First-principles data

With DFT-r2SCAN, we obtain for monoclinic ordered Sr$_{0.5}$Ca$_{0.5}$O$_2$(010) surface (#12) (d$_{slab}$ = 7.1 Å) an ionization potential (IP) of 3.77 eV. With DFT-HSE06, we obtain for rhombohedral ordered PbS$_{0.2}$Te$_{0.8}$(11$\bar{2}$0) surface (#166) (d$_{slab}$ = 4.5 Å) an ionization potential (IP) of 5.05 eV. With r²SCAN+rVV10, we obtain for a nanosheet of monoclinic ordered GaSe$_{0.5}$S$_{0.5}$ (#6) (1-layer-thick film) an ionization potential (IP) of 6.24 eV. Calculations on a film, in (010) orientation, of AgAlTe$_2$ (~9 Å thick ({110} of the parent cubic lattice)) with DFT-HSE06 (remark: doubtful: this k-mesh is coarse for a metal) yield an ionization potential (IP) of 5.27 eV. With N12, we obtain for a nanosheet of monoclinic In$_3$Ga$_5$Se$_4$S$_4$ (#6) (2 layers thick) (remark: doubtful) an ionization potential (IP) of 5.39 eV. Calculations on trigonal CaAlSiH(11$\bar{2}$0) surface (#156) (d$_{slab}$ = 8.2 Å) with DFT-HSE06 yield an ionization potential (IP) of 4.44 eV. With r²SCAN+rVV10, we obtain for tetragonal K$_2$MnCl$_4$Br$_2$(101) surface (#139) (d$_{slab}$ = 22.6 Å) an ionization potential (IP) of 6.74 eV. With optPBE-vdW, we obtain for tetragonal In$_2$AlNAs$_2$(100) surface (#119) (d$_{slab}$ = 4.0 Å) an ionization potential (IP) of 4.86 eV. With DFT-r2SCAN, we obtain for a nanosheet of trigonal Ge$_2$Sb$_2$Se$_5$ (#164) (2 layers thick) an ionization potential (IP) of 5.01 eV. Calculations on tetragonal CrBr$_2$(001) surface (#136) (d$_{slab}$ = 3.7 Å) with DFT-r2SCAN yield an ionization potential (IP) of 5.77 eV. Calculations on the (10-10) surface of Na3Ba3As2Bi (P-62m) (14.2 Å film) with DFT-r2SCAN yield an ionization potential (IP) of 2.17 eV. With DFT-HSE06, we obtain for orthorhombic SnSTe(110) surface (#74) (d$_{slab}$ = 8.3 Å) an ionization potential (IP) of 5.90 eV.